We ran SevenNet-l3i5 (machine-learned potential) on Ca2OTe [I-42d] (cell parameters taken from Cd2OTe) and found that its softest optical mode frequency at q = 0 (negative if unstable) is -65.58 1/cm. When ordered Sn0.5Ge0.25Si0.25O2 [Cmmm] is calculated with DFT-r2SCAN, the harmonic average of the effective mass of holes over crystal directions is 1.398 m₀. When ErCu4Zn [F-43m] is calculated with OFR2, the magnetization M is 0.5 Bohr magnetons per atom. We ran DFT-HSE06 on Hf2GeN [P63/mmc] (biaxially strained by +2.4% in the (0001) plane) and found that its softest optical mode frequency at q = 0 (negative if unstable) is 65.48 1/cm. When Ti2NbAu [P4/mmm] is calculated with PET-MAD-S 1.6 (machine-learned potential), the atomic volume is 17 Å3/atom. We ran DFT-PBEsol on LiAuH2 [R-3m] (uniaxially strained by -3% along [0001]) and found that its atomic volume is 10 Å3/atom. When Ta2NiAu [P4mm] is calculated with DFT-PBEsol (remark: without LO-TO splitting), the top zone-centre optical mode is 204 1/cm. When Sn6S5Se [C2/m] is calculated with DFT-HSE06, the softest optical mode frequency at q = 0 (negative if unstable) is -86.65 1/cm.